With r2SCAN, we obtain for the (101) surface of Ca4(CN2)N2 (space group Pnma) (ending in Ca over N, N (out of CN), Ca, C (out of CN) and N, from the bulk band edges) an E_vac − E_CBM of 0.6 eV.

Calculations on the (11-20) surface of CrVMo2O6 (space group R3, rhombohedral) (O-terminated, with O and O beneath, from the bulk band edges) with r²SCAN+U yield an E_vac − E_CBM of 3.7 eV.

Calculations on the (010) surface of RbLaNb2O7 (space group Imma, orthorhombic) (terminated by half a layer of Rb, with O beneath, from the bulk band edges) with HSE06 yield an E_vac − E_CBM of 2.1 eV.

Calculations on the (111) surface of Mg2Al4Si5O18 (space group Cccm) (ending in half a plane of O over O and Mg, from the bulk band edges) with HSE06 yield an E_vac − E_CBM of 2.1 eV.

With HSE06, we obtain for the (01-12) surface of ordered Ge0.5Si0.5O2 (space group P3121, trigonal) (O-terminated, with O beneath, from the bulk band edges) an E_vac − E_CBM of 2.8 eV.

With HSE06, we obtain for the (001) surface of C9H8MnO6 (space group P21) (ending in 2 H (out of C2H3) over 2 C (out of C2H), CH, C, H (out of C2H), C2H (out of C2H3) and CHO, from the bulk band edges) an E_vac − E_CBM of 1.4 eV.

Calculations on the (11-1) surface of Li2SnSe3 (space group Cc, monoclinic) (Sn-terminated, with Li beneath, from the bulk band edges) with HSE06 yield an E_vac − E_CBM of 4.2 eV.

With HSE06, we obtain for the (101) surface of BaB4O7 (space group Pnma, orthorhombic) (B2O3-terminated, with BaO2 beneath, from the bulk band edges) an E_vac − E_CBM of -1.2 eV.

With r²SCAN+rVV10, we obtain for the (20-1) surface of ordered AgGaTe0.5Se1.5 (space group C2, monoclinic) (Ag-terminated, with Se beneath, from the bulk band edges) an E_vac − E_CBM of 4.5 eV.

With HSE06, we obtain for the (103) surface of Cu2MgSnTe4 (space group I-4, tetragonal) (Te-terminated, with Mg beneath, from the bulk band edges) an E_vac − E_CBM of 4.3 eV.

With r2SCAN, we obtain for the (10-10) surface of CrN2 (space group P63/mmc, hexagonal) (Cr-terminated, with 4 N beneath, from the bulk band edges) an E_vac − E_CBM of 3.5 eV.

Calculations on the (001) surface of GdScS3 (space group Pnma, orthorhombic) (terminated by 2 S, with S beneath, from the bulk band edges) with r2SCAN yield an E_vac − E_CBM of 3.9 eV.

Calculations on the (211) surface of Ta2O5 (space group Pmma, orthorhombic) (terminated by half a layer of O, with half a layer of O, half a layer of O and O beneath, from the bulk band edges) with r2SCAN yield an E_vac − E_CBM of 6.1 eV. As measured, Ta2O5 (phase not stated) has an electron affinity of 3.2 eV.

Calculations on the (110) surface of ordered Mg0.75Cd0.25S (space group P-43m, cubic) (MgCdS2-terminated, with Mg2S2 beneath, from the bulk band edges) with HSE06 yield an E_vac − E_CBM of 3.4 eV.

With HSE06, we obtain for the (001) surface of orthorhombic perovskite NaNiF3 (terminated by 2 F, with F beneath, from the bulk band edges) an E_vac − E_CBM of 1.8 eV.

Calculations on the (0001) surface of CdI2-type VI2 (I-terminated, with V beneath, from the bulk band edges) with r²SCAN+U+rVV10 yield an E_vac − E_CBM of 3.0 eV.